dissociation of adsorbed CH3CCH3 into CH3CCH2* and H* on Al-terminated NiAl(100)
functional: optB88-vdW//rev-vdW-DF2
remark: not checked against measurements
Δ_rE for separately adsorbed species: -0.32 eV

reaction N(CH3)3* → CH3N(CH2)CH3* + H* on Al-terminated D023-ZrAl3(110)
functional: r2SCAN+rVV10//rev-vdW-DF2
remark: not checked against measurements
Δ_rE for separately adsorbed species: -0.20 eV

amorphous ternary oxide containing indium and gallium in a mole ratio of 1 to 2, O atom (bonded to 2 In and 2 Ga; 2.75 Å from the defect) at an O vacancy holding two H (charge 0; as two H on metals; the missing O was bonded to 3 Ga; nearest metals Ga at 1.9 Å, Ga at 2.3 Å, Ga at 2.7 Å, Ga at 3.0 Å and Ga at 3.3 Å)
functional: LAK on r2SCAN geometries
remark: such values missed their lab check; a learned potential made the glass; includes a lasting rearrangement of the glass
nuclear quadrupole coupling constant C_Q of ¹⁷O: -1.46 MHz

amorphous-phase In2O3, In atom (bonded to 6 O; 3.69 Å from the defect) at an O vacancy holding one H (charge +1; as H on metal; the missing O was bonded to 3 In; nearest metals In at 2.1 Å, In at 2.2 Å, In at 2.3 Å, In at 3.1 Å and In at 3.2 Å)
functional: HSE06 on r2SCAN geometries
remark: such values missed their lab check, which had only other elements; a learned potential made the glass
nuclear quadrupole interaction constant C_Q(¹¹⁵In): -161 MHz

bare Si(100), with buckled dimers (p(2×2)), C atom (bonded to H and 2 C, and to Si of the surface; one of 2 alike) of intact adsorbed phenol, coverage 0.85 per nm²
functional: r2SCAN on r2SCAN+rVV10 geometries
Q_Bader of C (ground state): -0.57 e
Bader charge of C with the core hole (hole charge included): -1.33 e
Bader electrons gained by the adsorbate upon core-hole creation (overestimates the charge transfer): 0.39
full span of initial-state C 1s XPS shifts within the set of like atoms (highest − lowest): 0.09 eV

sulfur at the coincidence-lattice interface between the (110) face of Mo and the (0001) face of Ti, 1 solute per 1.05 nm², 15:14 surface unit cell match, twist angle 0.4°, Ti strain 1.4% and -0.6%
functional: RPBE
remark: not checked against measurements; an idealized interface, with no sites tried inside the Ti; the partner has distorted; a lower, rearranged form isn't counted
ΔE_seg for the most stable segregation site, bulk Mo substitutional reference (negative = attractive): -3.25 eV

α-cristobalite SiO2(101) with 2.4 OSiMe3 and 2.4 OH per nm², C atom (in a molecule with no bond to the surface; bonded to 2 C and Si) of intact adsorbed SiPh(OMe)3, coverage 0.61 per nm²
functional: PBEsol ΔSCF on r2SCAN+rVV10 geometries
remark: not checked against measurements; one of several forms of this termination
core-level C 1s binding-energy shift (relative to C bonded to 2 C and Si in gaseous SiPh(OMe)3): -0.26 eV

ordered Mg0.5Zn0.5Se (P-4m2), point defect Na_i, atomically ordered alloy, each species in equilibrium with its pure elemental phase
functional: r2SCAN+rVV10 with HSE06 band edges
remark: a lower state may be missing; not checked against measurements
midgap formation energy: -0.40 eV
thermodynamically stable charge state at E_F = E_VBM + E_g/2: 1 e

protolytic cleavage of a ligand from Ga(CH3)3 by (CH3)2NNH2 yielding Ga(CH3N(CH3)NH)(CH3)2 and CH4 in the gas phase
functional: PBE0-D3(BJ)//ωB97X-D3(BJ)
remark: the same calculation in ωB97M-V missed its lab check on activation energies
enthalpic barrier at 298 K from infinitely separated reactants along the singlet reaction path: 45.8 kJ mol⁻¹

clean (-111)-oriented monoclinic HfO2 surface, surface O atom (bonded to W of the adsorbate; 2.7 Å above the adsorbate-free surface's top heavy atom) beside the adsorbed product of the step WF5* → WF4* + F* (earlier: WF6 dissociates at its bond to F), at a coverage of 0.76/nm²
functional: r2SCAN on r2SCAN+rVV10 geometries
remark: the product may have lower forms; less sure, as electrons probably drifted into a level that the hole pulls down
Bader charge of O with the core hole (hole charge included): -0.48 e

P4̅m2 InAlP2 with S at 3.4×10²⁰ cm⁻³ on 1.56% of P sites, ordered alloy supercell, periodic charge-neutral doping, pristine r2SCAN lattice constants, SOC not included
functional: LAK on r2SCAN geometries
remark: the same calculation in HSE06 missed its lab check; the sampled k-points may miss some valleys
E_F − E_V: 2.468 eV
electron effective mass from the plasma frequency: 0.464 mₑ
ħω_p: 1.01 eV

amorphous ternary oxide containing indium and gallium in a mole ratio of 1 to 1, O atom (bonded to 2 In and 1 Ga; 3.78 Å from the defect) at interstitial H (charge -1; as a hydroxyl; nearest metals Ga at 2.3 Å, Ga at 2.6 Å, In at 2.6 Å, Ga at 2.6 Å and In at 2.7 Å)
functional: HSE06 on r2SCAN geometries
remark: such values missed their lab check; a learned potential made the glass; metals trap two of the electrons, and in HSE06 such forms are almost never as stable as charge +1; includes a lasting rearrangement of the glass
nuclear quadrupole coupling constant C_Q of ¹⁷O: 5.33 MHz